{"formula": "divanadium pentoxide (V2O5)", "sg": "Pnma", "case": "(001) slab, V termination above 2 O (out of VO2), O, V (out of VO2) and 2 O, from the bulk band edges", "measured": "V2O5 (Pmmn): electron affinity = 6.46 eV", "xc": "HSE", "electron affinity (EA) [eV]": 5.1}
{"formula": "MgHfN2", "sg": "R-3m", "case": "(21-34) surface, ending in MgHfN2 over MgHfN2, from the bulk band edges", "xc": "HSE", "electron affinity (EA) [eV]": 2.6}
{"formula": "β-BiFeO3", "sg": "Pnma", "case": "(010) surface, ending in half a plane of BiO over O, from the bulk band edges", "xc": "HSE", "electron affinity (EA) [eV]": 2.8}
{"formula": "RbLi6(BO3)2F(010) surface", "sg": "Pnma", "case": "RbF termination above Li, from the bulk band edges", "xc": "HSE", "electron affinity (EA) [eV]": -0.5}
{"formula": "SrAg2SiSe2S2(100) surface", "sg": "C2", "case": "Ag termination above SeS, from the bulk band edges", "xc": "r²SCAN", "electron affinity (EA) [eV]": 3.7}
{"formula": "distrontium stannate (Sr2SnO4)", "sg": "P42/ncm", "case": "(001) slab, 2 O termination above 2 Sr, from the bulk band edges", "xc": "HSE", "electron affinity (EA) [eV]": 0.8}
{"formula": "Ag2InAlSe4", "sg": "I-4", "case": "(110) surface, ending in AgAlSe2 over Se, from the bulk band edges", "xc": "HSE", "electron affinity (EA) [eV]": 4.6}
{"formula": "ZnSiN2", "sg": "I-42d", "case": "(110) surface, ending in N over ZnSi, from the bulk band edges", "xc": "r²SCAN", "electron affinity (EA) [eV]": 2.8}